First-principles data

the reaction Ga(NH3)(g) + e⁻ → Ga⁻(g) + NH3(g) was studied in r2SCAN-D4//ωB97X-D3(BJ) (remark: not checked against measurements; an atom's spin-orbit lowering may be too small), where its thermodynamic threshold (T = 0 K) equals 0.01 eV.
An O atom (bonded to 3 Ga at 1.85 to 1.98 Å) in InGaZnO4 quenched into the amorphous state at 270 K ps⁻¹ (quenched sample no. 6, free of defects) was studied in r2SCAN meta-GGA (remark: such values missed their lab check; a learned potential made the glass), where its ¹⁷O C_Q equals 4.82 MHz and its η (EFG) equals 0.49.
polar α-In2Se3-type monolayer Al2Se3 covered with a monolayer of MoS2 (2×2 MoS2 on the tetrahedral side of a √3×√3 polar layer strained to match, 30° twist, P toward MoS2) was studied in HSE06 on r2SCAN+rVV10 geometries (remark: not checked against measurements), where its valence band maximum relative to the vacuum above (at 0.29 of the way from Γ to K in the supercell's folded zone) equals -4.938 eV, its VBM weight on layer 1 from the bottom equals 100 %, its VBM weight on layer 2 from the bottom equals 0.00 %, its conduction band minimum relative to the vacuum above (at K in the supercell's folded zone) equals -4.211 eV, its layer 1 contribution to the CBM (layers counted from the bottom) equals 0.00 % and its layer 2 contribution to the CBM (layers counted from the bottom) equals 100 %.
Within B2GP-PLYP-D3(BJ)//ωB97X-D3(BJ), the gas-phase dissociation AsH2(OMe) → AsH2 + OCH3 (remark: not checked against measurements) is found to have a BDE at 0 K of 2.83 eV.
An O atom (bonded to 1 In and 2 Ga; 3.41 Å from the defect) at an O vacancy (charge 0; the missing O was bonded to 2 In, 1 Ga and 1 Zn; nearest metals In at 1.4 Å, Ga at 1.6 Å, In at 2.5 Å, Zn at 2.6 Å and Ga at 3.7 Å) in amorphous indium gallium zinc oxide with an atomic ratio of In:Ga:Zn = 1:3:2 was studied in LAK on r2SCAN geometries (remark: such values missed their lab check; a learned potential made the glass), where its ¹⁷O C_Q equals 4.64 MHz.
The reaction RuCp2 → Ru(C5H5)* + C5H5* (RuCp2 = bis(cyclopentadienyl)ruthenium) on hydroxylated m-ZrO2(-111) slab carrying 4.5 bridging OH per nm² (10 Pa gas pressure, 1.33 nm² cell) was studied in transition-state theory on HSE06-D3(BJ)//r2SCAN+rVV10 (remark: r2SCAN+rVV10 missed its lab check on sticking probabilities; the product can fall back, so it assumes a further step that takes 1 s; the saddle may be that of another motion; with estimated vibrations), where its log10 of the net rate per site in s⁻¹ at 150 °C, for this reaction in the absence of competing ones equals -15.3, its log10 of the net rate per site in s⁻¹ at 250 °C, for this reaction in the absence of competing ones equals -14.7, its log10 of the net rate per site in s⁻¹ at 350 °C, for this reaction in the absence of competing ones equals -14.3 and its log10 of the net rate per site in s⁻¹ at 450 °C, for this reaction in the absence of competing ones equals -14.1.
Within rev-vdW-DF2, the band of the torsion of OH bonded to Si (one mode per cell) at the reacting site after the step O-H* + Si(nPr)(OMe)3 → O-Si(nPr)(OMe)2* + MeOH on OH-terminated amorphous SiO2 (4.1 OH nm⁻²) (cell area 1.5 nm²) (remark: such values missed their lab check in r2SCAN+rVV10; one small patch, and a learned potential made the glass; the product may have lower forms; less sure, as it couples to atoms that were held) is found to have a harmonic frequency ω of 738 cm-1.
the reaction CH2NH* → CH2N* + H* on Mo(321) was studied in harmonic transition-state theory on rev-vdW-DF2 (remark: this method missed its lab check on barriers), where its log10 of the forward rate constant in s⁻¹ at 200 °C equals 5.2, its log10 of the forward rate constant in s⁻¹ at 300 °C equals 6.6, its log10 of the forward rate constant in s⁻¹ at 400 °C equals 7.6, its log10 k_b (s⁻¹ per site, unit coverages) at 300 °C equals -2.0 and its log10 of the reactive sticking coefficient at 300 °C equals 0.0.
Within LAK on r2SCAN geometries, an H atom (neighbours Ga at 1.56 Å (which has 3 O); nearest O at 2.61 and 2.61 Å) at interstitial H (charge -1; as H on metal; nearest metals Ga at 1.6 Å, Zn at 2.6 Å, Zn at 2.9 Å, Zn at 3.0 Å and Zn at 3.0 Å) in amorphous indium gallium zinc oxide with an atomic ratio of In:Ga:Zn = 1:1:4 (remark: such values missed their lab check, which had only other elements; a learned potential made the glass; usually not the lowest form at this charge) is found to have a NQCC C_Q for ²H of 0.075 MHz and a η (EFG) of 0.00.
Within scalar-relativistic Hartree-Fock, a two-atom system of uncharged W and Bi in free space (most stable electronic state found, E = 0 for the dissociated atoms) (remark: not checked against measurements) is found to have an interaction energy ΔE_int at 0.45 Å of 8071.5 eV, an interaction energy ΔE_int at 0.5 Å of 5596.1 eV, an interaction energy ΔE_int at 0.6 Å of 2899.6 eV, an interaction energy ΔE_int at 0.7 Å of 1622.8 eV, an interaction energy ΔE_int at 0.8 Å of 951.3 eV and an interaction energy ΔE_int at 0.9 Å of 579.7 eV.
the perovskite compound SrTiO3 ((111) film clamped to the lattice of SrMoO3, space group Cc, pseudocubic axes a ≤ b ≤ c) was studied in r2SCAN+rVV10 (remark: not checked against measurements; functionals give different space groups), where its length of lattice vector a equals 3.928 Å, its unit cell parameter b equals 3.930 Å, its c equals 3.930 Å, its V_f.u. equals 60.64 Å³, its mean interoctahedral B–X–B bond angle equals 172.4 degrees and its max. cell-angle deviation from 90° equals 0.9 degrees.
Within r2SCAN+rVV10//rev-vdW-DF2, SiN adspecies on the Al termination of CuAl2(001) (theta phase) (remark: the same calculation in rev-vdW-DF2 missed its lab check) is found to have a ΔE_f (vs. NH3(g), SiH4(g), H2(g)) of -0.10 eV.
O on C's site next to a vacancy of Si in 3C-SiC (F-43m) (3C polytype, charge +1, spin 3/2, about C3v symmetry, nucleus: Si with 4 C at 1.88 to 1.89 Å, 4.6 Å from the atom with the most spin, mean of 3 alike) was studied in HSE06 hybrid DFT (remark: a state with opposed spins is lower; not HSE06's ground state; the isotropic part lacks core polarization), where its eigenvalue of A(²⁹Si) closest to zero equals -1.54 MHz, its intermediate-magnitude principal value of the ²⁹Si hyperfine tensor equals -1.61 MHz and its largest-magnitude principal value of the ²⁹Si hyperfine tensor equals -2.94 MHz.
An O atom (bonded to 1 Ga and 2 Zn; 3.47 Å from the defect) at an O vacancy holding one H (charge -1; as H on metal; the missing O was bonded to 2 Ga and 2 Zn; nearest metals Ga at 1.3 Å, Zn at 1.8 Å, Zn at 2.0 Å, Zn at 3.1 Å and Ga at 3.6 Å) in amorphous In-Ga-Zn oxide (In:Ga:Zn = 1:3:6) was studied in LAK on r2SCAN geometries (remark: such values missed their lab check; a learned potential made the glass; metals trap two of the electrons, and in HSE06 such forms are almost never as stable as charge +1; includes a lasting rearrangement of the glass; the sign means little, as η is near 1), where its ¹⁷O C_Q equals 3.52 MHz.
Within HSE06 hybrid DFT, the Ar interstitial (Ar_{i}) in hafnium dioxide (HfO2) (Pca21, no. 29) (each chemical potential set to the energy per atom of the pure element) (remark: a lower state may be missing; the guest may have taken a host atom's site; not checked against measurements) is found to have a formation energy at the VBM for charge state +2 of 4.30 eV.
*CH3CH2I → *C2H5 + *I over Ru(0001) was studied in RPBE//rev-vdW-DF2 (remark: further bonds break past the saddle), where its activation energy from the adsorbed reactant equals 0.16 eV and its transition-state energy referenced to the vapor-phase reactant equals -0.28 eV.
V_O defect in the interface region of a-Al2O3 on a-InGaZn4O7 (6.4 Å into the a-InGaZn4O7 from interface 1) was studied in TASK (remark: one site in one model; a metastable level in HSE06; the glass itself may hold the carrier; a lower structure may be missing; the same calculation in HSE06 missed its lab check), where its (+2/+1) charge transition level above the a-InGaZn4O7 VBM equals 1.45 eV.
Within PBEsol on HSE06 geometries, the model's 13 Si atoms bonded to four O in the amorphous SiO2 on the channel's upper face in a stack of Si(110)/SiO2/HfO2 stack (remark: atoms' shifts narrowly missed their lab check; one small model of the interface; the frozen core made Si's shifts 12% too large in test molecules; includes this model's interface dipole) is found to have an average initial-state binding-energy shift ΔE_B of the Si 2p level from its mean in the silicon interior of 1.28 eV, a minimum initial-state Si 2p core-level shift relative to the mean line inside the Si of 0.91 eV and a maximum initial-state Si 2p core-level shift relative to the mean line inside the Si of 1.81 eV.
Within HSE06 hybrid DFT, hydrogen at an interstitial site near the interface of nitrided SiO2 with the polar basal faces of 4H-SiC (1.0 Å into the amorphous SiO2 from interface 2, the C face, (000-1), of 4H-SiC against nitrided SiO2, bonded to 1 O at charge +1, bonded to 1 O at charge -1, Fermi level at the VBM of 4H-SiC, against H2 molecules) (remark: one site in one model; not checked against measurements) is found to have a defect formation energy in charge state +1 of -0.87 eV.
Within r2SCAN+rVV10, Ta(NtBu)(NEt2)3 adsorbed on β-Si3N4(0001) with 6.0 F and 6.0 NH per nm² (molecular adsorbate, areal density 0.67 nm⁻²) (remark: not checked against measurements) is found to have an E_ads (negative for stable adsorption) of -0.93 eV.
Within optB88-vdW//rev-vdW-DF2, SiH2F* dissociation to SiH2* + F* on Si-terminated PtSi(011) (cell axes ordered b < a < c) (remark: the same calculation in rev-vdW-DF2 missed its lab check) is found to have an activation energy from the adsorbed reactant of 0.60 eV.
a single Pt adatom on bare tetragonal W2N(001), of the β-Mo2N type was studied in rev-vdW-DF2 (remark: the same calculation in r2SCAN+rVV10 missed its lab check on metal adatoms; the surface is metastable, as it has a lower form), where its E_b of the adatom relative to the free atom (negative = bound) equals -6.485 eV.
Within rev-vdW-DF2, BCl3 on O-precovered Ir(111) (quarter monolayer, fcc hollows, 2×2 periodicity) (molecular adsorbate, areal density 0.98 nm⁻²) (remark: partly dissociated, with a bond stretched by over 18%; a bond of the surface opens) is found to have a d_min(B_ads-O_surf) of 1.34 Å.
Within rev-vdW-DF2//r2SCAN+rVV10, the etch reaction Cu(s) + HCl(g) + PF3(g) → CuCl(PF3)(g) + 0.5 H2(g) of bulk Cu (Fm-3m) (remark: only r2SCAN+rVV10 has a lab check's verdict) is found to have an overall energy of reaction per atom etched of 0.37 eV.
Within transition-state theory on r2SCAN+rVV10, the reaction Hf(NMe2)4 → C8H23HfN4* + H* (by C-H scission; Hf(NMe2)4 = tetrakis(dimethylamido)hafnium) at a full inhibitor layer of butanal (bound by butanal → C4H7O* + H*; 3.8 per nm²), less one molecule per cell, on clean (001) surface of C54-type TiSi2 (10 Pa gas pressure, 1.57 nm² cell) (remark: not checked against measurements; a product has no bond to the surface, and might desorb; assumes that the H is carried off; the inhibitors move aside, over an unknown barrier; the slab has a lower form; with estimated vibrations) is found to have a log10 of the net rate per site in s⁻¹ at 150 °C, for this reaction in the absence of competing ones of -10.7, a log10 of the net rate per site in s⁻¹ at 250 °C, for this reaction in the absence of competing ones of -10.0 and a log10 of the net rate per site in s⁻¹ at 350 °C, for this reaction in the absence of competing ones of -9.5.
the surface reaction SiF* + H* → HF* + Si* on the Si-terminated Mo5Si3(110) surface was studied in rev-vdW-DF2, where its fluorine-silicon distance in the activated complex (bond being broken) equals 1.97 Å, its F-H bond length in the transition state (forming bond) equals 1.18 Å, its absolute value of the transition-state imaginary frequency, frozen slab equals 983 cm-1, its total net Bader charge of the adsorbed species in the TS geometry equals -0.10 e and its ZPVE correction to the forward barrier height equals -0.11 eV.
Within HSE06 ΔSCF on r2SCAN geometries, Si on Ge's site next to interstitial F in diamond-cubic Ge (Fd-3m) (at the measured lattice, charge -1, atom: F with 1 Si at 1.79 Å, part of the defect) (remark: such values missed their lab check, which had only other elements; one k-point can split like atoms by about 0.3 eV) is found to have a F 1s XPS chemical shift vs. interstitial F (q = -1) of 1.82 eV.
Within ωB97M-V/SMD//B3LYP-D4, the third intermediate in the aqueous cleavage of the Al-O bond of Al(OH)2(H2O)-OSi(OH)3 (a cluster model of a silicate of Al) by two HF (3 further explicit waters, etchant at 1 mol/L, its parts already together, a path on which the metal first binds the new group; at this point: with the bond whole and a new group other than water on the metal) is found to have a Wiberg bond index of the Al–O bond to the leaving group of 0.31, a central Al atomic charge (IAO) of 1.50 e and an IAO partial charge of the leaving oxygen atom of -0.87 e.
Within LDA on r2SCAN+rVV10 geometries, a wurtzite-structured GaN(0001) thin film with titanium-terminated TiB2(0001) top and bottom electrodes shorted together (t_FE = 8 cation layers, TiB2 (AlB2 type) strained to match the FE, single domain, abrupt metal/FE interfaces) (remark: not checked against measurements; the electrode is strained by up to 5.2%; carriers spilled into the film in r2SCAN+rVV10, so barriers and fields reflect a pinned band edge, not the interface) is found to have an E_z in the film (+z along the out-of-plane polarization) of 4.6 MV/cm.
interstitial H at the metastable form of the coincidence interface of RuAl(110) with O-terminated α-quartz SiO2(0001) (A = 1.26 nm² per solute, coincidence lattice of 10:6 surface meshes, azimuthal rotation 0°, SiO2 strained by 1.1% and -1%) was studied in r2SCAN meta-GGA (remark: not checked against measurements; an idealized interface, with no sites tried inside the SiO2; the partner has distorted; the clean interface may be only metastable; may not be fully relaxed; the host has moments that may be an artifact; the interface was relaxed in a higher electronic state; the conductor would break within itself first; the fracture surfaces are metastable; the bare oxygen-rich face may have a lower form), where its E_seg,FS (interstitial site in bulk RuAl, solute on the RuAl fracture surface, negative if favourable) equals -1.04 eV.
The reaction 1/2 F2(g) → F(surface) on F-adsorbed RuAl(110) (θ = 16.0 F/nm², initially adsorbate-free surface) (1.00 nm² surface cell) was studied in rev-vdW-DF2//r2SCAN+rVV10 (remark: r2SCAN+rVV10 missed its lab check; a rebuilt layer, which a real surface needn't reach; r2SCAN+rVV10's magnetism here may be an artefact), where its mean energy change of the reaction on going from zero to this coverage equals -4.03 eV and its average reaction energy from 12.0 per nm² to this coverage equals -3.90 eV.
Substitutional Pt paired with the H interstitial (Pt_{Si}–H_{i}) in diamond cubic silicon (Fd-3m, no. 227) (charge 0, spin 1/2, about Cs symmetry, nucleus: Pt with 1 H at 1.62 Å and 4 Si at 2.37 to 2.38 Å, part of the defect and with the most spin) was studied in PBEsol on HSE06 geometries (remark: transition-metal guests' couplings missed their lab check; the orbital term is left out, and may be large), where its axial hyperfine parameter b for platinum-195 (defined by A∥ = a + 2b) equals 202 MHz.